First-principles data

## C6 Pb1 Si5 (P31m), (10-10) facet, 14.4 Å thick layer
DFT-LDA results
remark: doubtful: it includes the strain energy of another functional's geometry
surface formation energy: 2.59 J/m^2

## Al1 N4 Sc2 Y1 (Pmm2)
GGA-PBE results
orientationally averaged effective hole mass (harmonic average): 0.305 m₀

## Pt2 Si3 V1 (Pmc21), neutral antisite vanadium on the silicon sublattice (9-fold site), 24-atom simulation cell
DFT-LDA results
electronic density of states near the Fermi level (within about 0.4 eV): 0.361 states/eV per atom

## Mg2CdHg2S5 (I-4m2), (100) surface, 8.2 Å film
DFT-LDA results
remark: doubtful: the cells may differ in a second way, such as a distortion that only some of them made, so their differences needn't come from the stated change
conduction band minimum below the vacuum level: 4.62 eV